{"compound": "LaRhSi3", "space_group": "I4mm", "system": "neutral Rh_Si (5-fold site), 25-atom cell, from the pure elements", "method": "GGA-PBEsol", "remark": "doubtful: a label or description may not fit the structure that was computed", "formation energy [eV]": -0.16}
{"compound": "La2O3", "space_group": "C2/m", "system": "neutral V_La, under -2.4% of biaxial strain in the (10-10) plane, 30-atom cell, O-rich", "method": "DFT-LDA", "formation energy [eV]": 3.61}
{"compound": "GaN", "system": "neutral V_N, under +2% of biaxial strain in the (0001) plane, 36-atom cell, Ga-rich", "method": "r²SCAN+D3(BJ)", "formation energy [eV]": 3.08}
{"compound": "alpha-MgCl2", "space_group": "R-3m", "system": "neutral O interstitial, under +2% of biaxial strain in the (0001) plane, 36-atom cell, Cl-rich", "method": "PBE+D3(BJ)", "formation energy [eV]": 0.47}
{"compound": "1T-TiSe2", "system": "neutral Li_i, 27-atom cell, Ti-rich", "method": "vdW-DF", "remark": "doubtful: it includes the strain energy of another functional's geometry", "formation energy [eV]": -1.14}
{"compound": "SnPtS4", "space_group": "Imma", "system": "neutral O_i, 24-atom cell, from the pure elements", "method": "vdW-DF-C09", "formation energy [eV]": -0.91}
{"compound": "GeSiO4", "space_group": "Cmmm", "system": "neutral Ge_Si, under -1.5% of biaxial strain in the (001) plane ({001} on the underlying tetragonal axes), 24-atom cell, from the pure elements", "method": "PBEsol+D3(BJ)", "remark": "doubtful: it includes the strain energy of another functional's geometry", "formation energy [eV]": 3.67}
{"compound": "LaP5", "space_group": "P21/m", "system": "neutral La vacancy, 36-atom cell, La-rich", "method": "PET-OMat-S (machine-learned potential)", "formation energy [eV]": 5.14}
{"compound": "Ga2AlP3", "space_group": "P3m1", "system": "neutral V_P (next to 3 Al and 1 Ga), 24-atom cell, from the pure elements", "method": "SevenNet-l3i5 (machine-learned potential)", "formation energy [eV]": 3.74}
{"compound": "Na6SbBi", "space_group": "P-6m2", "system": "neutral Na vacancy (next to 1 Bi, 7 Na and 3 Sb), 24-atom cell, from the pure elements", "method": "MACE-MPA-0 (machine-learned potential)", "formation energy [eV]": 0.65}
{"compound": "AuInSe2", "system": "neutral V_Au in a sheet, 36-atom cell, from the pure elements", "method": "PET-OMat-S (machine-learned potential)", "formation energy [eV]": -0.70}
{"compound": "Nb4C2PS", "space_group": "P-6m2", "system": "neutral V_S, under +2.4% of biaxial strain in the (0001) plane, 32-atom cell, from the pure elements", "method": "GGA-PBE", "formation energy [eV]": 2.43}
{"compound": "HfSSe", "space_group": "P21/m", "system": "neutral Se vacancy, 24-atom cell, from the pure elements", "method": "PBE+D3(BJ)", "formation energy [eV]": 3.42}
{"compound": "TiRuIr2O8", "space_group": "Pmmm", "system": "neutral V_Ir (site 1 of 2), 24-atom cell, from the pure elements", "method": "PET-OMat-S (machine-learned potential)", "formation energy [eV]": 2.88}
{"compound": "MgSnSb2", "space_group": "R3m", "system": "neutral V_Sn, 28-atom cell, from the pure elements", "method": "GGA-PBEsol", "formation energy [eV]": 1.17}
{"compound": "Mn6SnBi", "space_group": "P-6m2", "system": "neutral V_Mn (10-fold site), 24-atom cell, from the pure elements", "method": "AM05", "remark": "doubtful: it includes the strain energy of another functional's geometry", "formation energy [eV]": 0.73}
{"compound": "NbW3S8", "space_group": "Pmm2", "system": "neutral V_W (site 2 of 3), 24-atom cell, from the pure elements", "method": "r²SCAN+D3(BJ)-ATM+SOC", "remark": "doubtful: it includes the strain energy of another functional's geometry", "formation energy [eV]": 6.44}
{"compound": "W4S5Se3", "space_group": "P3m1", "system": "neutral V_Se (site 3 of 3), 36-atom cell, from the pure elements", "method": "PET-OMat-S+D3(BJ) (machine-learned potential)", "formation energy [eV]": 3.08}
{"compound": "MgZnO2", "space_group": "Cm", "system": "neutral Mg vacancy (site 2 of 3), 36-atom cell, from the pure elements", "method": "GGA-PBE", "formation energy [eV]": 8.10}
{"compound": "In4PAs3", "space_group": "I-42m", "system": "neutral V_As (site 2 of 2), 32-atom cell, from the pure elements", "method": "GGA-PBE", "formation energy [eV]": 2.31}
{"compound": "orthorhombic PbHfO3", "space_group": "Pbam", "system": "neutral V_Pb (8-fold site), 40-atom cell, from the pure elements", "method": "r²SCAN", "remark": "doubtful: it includes the strain energy of another functional's geometry", "formation energy [eV]": 4.71}
{"compound": "CsSeO4", "space_group": "I4_1/amd", "system": "neutral V_Se, 24-atom cell, from the pure elements", "method": "GGA-PBE", "remark": "doubtful: it includes the strain energy of another functional's geometry", "formation energy [eV]": -1.32}
{"compound": "Ga2S2Te", "space_group": "I4_1md", "system": "neutral Cu_i, 30-atom cell, from the pure elements", "method": "SevenNet-0 (machine-learned potential)", "formation energy [eV]": 0.12}
{"compound": "SnPt2Se6", "space_group": "R-3", "system": "neutral Sn-on-Se antisite, 36-atom cell, from the pure elements", "method": "PBE+D3(BJ)", "formation energy [eV]": 0.50}